{"compound": "gas-phase reaction SiHCl₃ + HBr → SiHBrCl₂ + HCl", "method": "r2SCAN-D4//ωB97X-D3(BJ)", "molar reaction enthalpy ΔrH at T = 298 K [kJ/mol]": 7.3}
{"compound": "H-covered Ge(100)-(2×1) at 1 ML (one H per dimer atom)", "system": "reaction Ge-H* + InMe3 → Ge-Me* + InHMe2 (ligand's swap with surface hydrogen), 1.28 nm² cell", "method": "r2SCAN+rVV10", "remark": "not checked against measurements", "activation energy from the adsorbed state [eV]": 1.22, "apparent activation energy (TS relative to the separated reactants) [eV]": 0.65, "backward barrier from the adsorbed products [eV]": 1.23, "overall kinetic barrier for reaction and desorption (largest cumulative climb between any state and a later one) [eV]": 1.22}
{"compound": "2H-MoSe₂ (P63/mmc) with a substitutional Si_Se density of 6.7×10²⁰ cm⁻³ (2.08% of the Se sublattice)", "system": "bulk layered crystal, periodic array of neutral dopants, at the undoped r2SCAN+rVV10 lattice, no spin-orbit coupling", "method": "HSE06 on r2SCAN+rVV10 geometries", "remark": "not checked against measurements", "calculated bandgap of the undoped material [eV]": 1.388}
{"compound": "amorphous HfO2 between Ti3AlC(001) electrodes", "system": "Al atom (bonded to 1 O at 1.84 Å and 8 Ti at 2.67 to 3.21 Å; bonded to the added O; 4.1 Å into the electrode from the electrode's outer plane) at interstitial O (4.0 Å into the electrode from the electrode's outer plane) in a stack", "method": "LAK ΔSCF on r2SCAN geometries", "remark": "atoms' shifts narrowly missed their lab check; one small model of the interface; the stack's own moments are left out; the frozen core made Al's shifts 12% off in test molecules", "XPS binding-energy shift of Al 2p from the same atom's defect-free value [eV]": 0.54}
{"compound": "HfZrO4", "space_group": "Pc", "system": "La on Hf's site next to Ti on Hf's site, polar orthorhombic phase, Hf and Zr in alternate (001) planes, charge 0, spin 1/2, about C1 symmetry, nucleus: La with 8 O at 2.21 to 3.00 Å, part of the defect, 4.7 Å from the atom with the most spin", "method": "r2SCAN on HSE06 geometries", "remark": "a lower, rearranged state exists", "site spin magnetisation (Voronoi-cell integration) [electrons]": 0.007}
{"compound": "the aqueous cleavage of the Zr-O bond of Zr(OH)3-OZr(OH)3 (a cluster model of ZrO2) by OH⁻", "system": "4 further explicit waters, etchant at 1 mol/L, hydrolysis", "method": "ωB97M-V/SMD//B3LYP-D4", "remark": "this method missed its lab check; the metal has fewer neighbors than in many solids, so may react far more easily than its film; the metal may hold too few waters; ωB97M-V's barriers on metals are below measured ones; forms with a further bridge, which can be much lower, were left out", "Gibbs free energy of activation ΔG‡ at 25 °C for the greatest climb from the reactants or any previously reached minimum [kJ/mol]": 45.8, "lg(k/s⁻¹) per bond from Eyring theory at 25 °C and c(etchant) = 1 mol/L": 4.8}
{"compound": "sapphire (Al₂O₃)", "system": "lanthanum-for-aluminum substitution complexed with the oxygen vacancy (La_Al–V_O), net spin 0 μB at charge 0 and 1 μB at charge -1", "method": "r2SCAN", "remark": "this method missed its lab check", "(0/−1) thermodynamic transition level above the valence band edge [eV]": 6.10, "(0/−1) thermodynamic transition level below the conduction band edge [eV]": 1.05}
{"compound": "surface decomposition of SiF₃I* to SiF₃* + I* on the Si termination of Mo₅Si₃(110)", "method": "RPBE//rev-vdW-DF2", "remark": "the reactant is unbound in this method, so this means little", "energy barrier for the surface reaction from the adsorbed initial state [eV]": 0.26}